Crystal & Space group & Method & Result & measured \\
\hline
1T-TaS$_2$ & P$\bar{3}$m1 & vdW-DF-cx & ρ$_{calc}$ 7.24 g/cm³; formation energy with respect to competing phases 23 meV per atom; DOS(E$_F$) 0.48 per eV per atom & density = 7.1 g/cm³ (1s, pycnometry) \\
Li$_5$PtBi$_2$ & P$\bar{4}$m2 & r²SCAN & ρ$_{calc}$ 7.45 g/cm³; formation energy with respect to competing phases 53 meV per atom; energy of cohesion 2.81 eV/atom; DOS(E$_F$) 0.26 per eV per atom & - \\
Cu$_2$Al$_2$Si$_3$P$_7$ & C2 & r²SCAN & ρ$_{calc}$ 3.09 g/cm³; energy of cohesion 4.15 eV/atom; DOS(E$_F$) 0.397 per eV per atom & - \\
BaHCl & P4/nmm & r²SCAN & ρ$_{calc}$ 4.12 g/cm³; formation energy with respect to competing phases -42 meV per atom; energy of cohesion 3.75 eV/atom & density = 4.08 g/cm³ (PbClF type, 298 K) \\
Pa5SnSb3 & P63/mcm & r²SCAN+rVV10 & ρ$_{calc}$ 11.87 g/cm³; energy of cohesion 5.66 eV/atom; DOS(E$_F$) 1.45 per eV per atom & - \\
Ni3CoO6 & R3 & r²SCAN+U & ρ$_{calc}$ 6.12 g/cm³; DOS(E$_F$) 0.28 per eV per atom & - \\
Y$_4$SiCl$_6$ & Pbam & r²SCAN+rVV10 & ρ$_{calc}$ 3.01 g/cm³; formation energy with respect to competing phases -6 meV per atom; energy of cohesion 4.92 eV/atom; DOS(E$_F$) 0.28 per eV per atom & - \\
YRh$_4$Al$_6$ & P$\bar{6}$m2 & r²SCAN & ρ$_{calc}$ 6.25 g/cm³; formation energy with respect to competing phases 167 meV per atom; energy of cohesion 5.18 eV/atom; DOS(E$_F$) 0.37 per eV per atom & - \\
LiNbWO$_6$ & P3 & r²SCAN & ρ$_{calc}$ 6.44 g/cm³; formation energy with respect to competing phases 35 meV per atom; energy of cohesion 6.22 eV/atom & - \\
TiTaB & Cmcm & r²SCAN & ρ$_{calc}$ 10.11 g/cm³; formation energy with respect to competing phases 73 meV per atom; energy of cohesion 6.82 eV/atom; DOS(E$_F$) 0.91 per eV per atom & - \\
SrGa$_3$Sn & I4mm & r²SCAN & ρ$_{calc}$ 5.79 g/cm³; formation energy with respect to competing phases 59 meV per atom; energy of cohesion 3.11 eV/atom; DOS(E$_F$) 0.23 per eV per atom & - \\
IrIn$_3$ & P4$_2$/mnm & r²SCAN & ρ$_{calc}$ 9.91 g/cm³; formation energy with respect to competing phases -21 meV per atom; energy of cohesion 3.85 eV/atom; DOS(E$_F$) 0.19 per eV per atom & - \\
GaHf2AsTe2 & P-4m2 & r²SCAN+rVV10 & ρ$_{calc}$ 9.89 g/cm³; formation energy with respect to competing phases 64 meV per atom; energy of cohesion 4.92 eV/atom; DOS(E$_F$) 0.11 per eV per atom & - \\
Nd2Hf2O7 & Fd-3m & r²SCAN & ρ$_{calc}$ 8.28 g/cm³; formation energy with respect to competing phases -65 meV per atom & density = 8.38 g/cm³ \\
BaYS$_2$ & R$\bar{3}$m & r²SCAN & ρ$_{calc}$ 4.65 g/cm³; formation energy with respect to competing phases 15 meV per atom; energy of cohesion 5.35 eV/atom; DOS(E$_F$) 0.37 per eV per atom & - \\
AgSnBSe$_4$ & Pc & r²SCAN+rVV10 & ρ$_{calc}$ 5.41 g/cm³; energy of cohesion 3.64 eV/atom & - \\